{"compound": "YRhTe", "space_group": "F-43m", "system": "-1.6% biaxial strain in the (111) plane", "method": "PBEsol+DMFT", "largest lasting magnetic moment of any d shell in the paramagnetic regime [μB]": 0.000, "largest instantaneous d-shell magnetic moment [μB]": 1.096}
{"compound": "tau-AlMn", "space_group": "P4/mmm", "system": "uniaxial strain ∥ [100]: -0.5%", "method": "PBEsol+DMFT", "largest lasting magnetic moment of any d shell in the paramagnetic regime [μB]": 2.523, "largest instantaneous d-shell magnetic moment [μB]": 2.939}
{"compound": "SnCuSeS2", "space_group": "C2/m", "method": "PBEsol+DMFT", "largest lasting magnetic moment of any d shell in the paramagnetic regime [μB]": 0.047, "largest instantaneous d-shell magnetic moment [μB]": 0.465, "quasiparticle mass renormalisation": 1.021}
{"compound": "MnCs2Cl4Br2", "space_group": "I4/mmm", "method": "PBEsol+DMFT", "largest lasting magnetic moment of any d shell in the paramagnetic regime [μB]": 3.305, "largest instantaneous d-shell magnetic moment [μB]": 3.512}
{"compound": "TiHf2N", "space_group": "Immm", "method": "PBEsol+DMFT", "largest lasting magnetic moment of any d shell in the paramagnetic regime [μB]": 0.115, "largest instantaneous d-shell magnetic moment [μB]": 1.548, "quasiparticle mass renormalisation": 1.098}
{"compound": "Co3CaSr2Si6", "space_group": "C2/m", "method": "PBEsol+DMFT", "largest lasting magnetic moment of any d shell in the paramagnetic regime [μB]": 0.191, "largest instantaneous d-shell magnetic moment [μB]": 1.309, "quasiparticle mass renormalisation": 1.247}
{"compound": "TaNi2Si2", "space_group": "I4/mmm", "method": "PBEsol+DMFT", "largest lasting magnetic moment of any d shell in the paramagnetic regime [μB]": 0.040, "largest instantaneous d-shell magnetic moment [μB]": 0.944, "quasiparticle mass renormalisation": 1.101}
{"compound": "AgCuV3", "space_group": "Cmcm", "method": "PBEsol+DMFT", "largest lasting magnetic moment of any d shell in the paramagnetic regime [μB]": 0.309, "largest instantaneous d-shell magnetic moment [μB]": 1.980, "quasiparticle mass renormalisation": 1.302}
{"compound": "Ba2MnO2Cl2", "space_group": "I4/mmm", "method": "PBEsol+DMFT", "remark": "not the ground state", "largest lasting magnetic moment of any d shell in the paramagnetic regime [μB]": 4.819, "largest instantaneous d-shell magnetic moment [μB]": 4.838}
{"compound": "ZnMnLa6N2", "space_group": "I4/mmm", "system": "(110)-plane biaxial strain: +1.2%", "method": "PBEsol+DMFT", "largest lasting magnetic moment of any d shell in the paramagnetic regime [μB]": 3.717, "largest instantaneous d-shell magnetic moment [μB]": 3.815}
{"compound": "RuMn2Si", "space_group": "F-43m", "method": "PBEsol+DMFT", "largest lasting magnetic moment of any d shell in the paramagnetic regime [μB]": 3.120, "largest instantaneous d-shell magnetic moment [μB]": 3.376}
{"compound": "Pd2Pt2Co", "space_group": "I4mm", "method": "PBEsol+DMFT", "largest lasting magnetic moment of any d shell in the paramagnetic regime [μB]": 1.657, "largest instantaneous d-shell magnetic moment [μB]": 1.947, "quasiparticle mass renormalisation": 2.815}
{"compound": "MoPtAl2", "space_group": "P4/mmm", "system": "-3% biaxial strain in the (001) plane", "method": "PBEsol+DMFT", "largest lasting magnetic moment of any d shell in the paramagnetic regime [μB]": 0.444, "largest instantaneous d-shell magnetic moment [μB]": 1.772, "quasiparticle mass renormalisation": 1.360}
{"compound": "FeHfS2", "space_group": "P-31m", "method": "PBEsol+DMFT", "remark": "not the ground state", "largest lasting magnetic moment of any d shell in the paramagnetic regime [μB]": 2.540, "largest instantaneous d-shell magnetic moment [μB]": 2.709}
{"compound": "TiW2C3", "space_group": "I4/mmm", "method": "PBEsol+DMFT", "largest lasting magnetic moment of any d shell in the paramagnetic regime [μB]": 0.039, "largest instantaneous d-shell magnetic moment [μB]": 1.529, "quasiparticle mass renormalisation": 1.028}
{"compound": "RhZrSc4", "space_group": "P4/mmm", "method": "PBEsol+DMFT", "largest lasting magnetic moment of any d shell in the paramagnetic regime [μB]": 0.078, "largest instantaneous d-shell magnetic moment [μB]": 1.186, "quasiparticle mass renormalisation": 1.015}
{"compound": "InZnCoZr", "space_group": "F-43m", "method": "PBEsol+DMFT", "largest lasting magnetic moment of any d shell in the paramagnetic regime [μB]": 0.290, "largest instantaneous d-shell magnetic moment [μB]": 1.447}
{"compound": "D022 Al3V", "system": "uniaxial strain ∥ [100]: +1.6%", "method": "PBEsol+DMFT", "largest lasting magnetic moment of any d shell in the paramagnetic regime [μB]": 0.159, "largest instantaneous d-shell magnetic moment [μB]": 1.850, "quasiparticle mass renormalisation": 1.262}
{"compound": "AlMo2TaB8", "space_group": "P6/mmm", "method": "PBEsol+DMFT", "largest lasting magnetic moment of any d shell in the paramagnetic regime [μB]": 0.125, "largest instantaneous d-shell magnetic moment [μB]": 1.737, "quasiparticle mass renormalisation": 1.080}
{"compound": "W2TiAl", "space_group": "P42/mmc", "method": "PBEsol+DMFT", "largest lasting magnetic moment of any d shell in the paramagnetic regime [μB]": 0.194, "largest instantaneous d-shell magnetic moment [μB]": 1.625, "quasiparticle mass renormalisation": 1.089}
{"compound": "VNi2AgS4", "space_group": "P-42m", "system": "uniaxial strain ∥ [110]: -1.2%", "method": "PBEsol+DMFT", "largest lasting magnetic moment of any d shell in the paramagnetic regime [μB]": 0.458, "largest instantaneous d-shell magnetic moment [μB]": 1.766, "quasiparticle mass renormalisation": 1.967}
{"compound": "Ti2Ge3C5", "space_group": "R3m", "method": "PBEsol+DMFT", "largest lasting magnetic moment of any d shell in the paramagnetic regime [μB]": 0.018, "largest instantaneous d-shell magnetic moment [μB]": 1.467}
{"compound": "MnSrCs2I5Br", "space_group": "I4mm", "method": "PBEsol+DMFT", "largest lasting magnetic moment of any d shell in the paramagnetic regime [μB]": 4.873, "largest instantaneous d-shell magnetic moment [μB]": 4.886}
{"compound": "TiZrAs", "space_group": "I4/mmm", "system": "at a pressure of 5 GPa", "method": "PBEsol+DMFT", "largest lasting magnetic moment of any d shell in the paramagnetic regime [μB]": 0.175, "largest instantaneous d-shell magnetic moment [μB]": 1.641, "quasiparticle mass renormalisation": 1.175}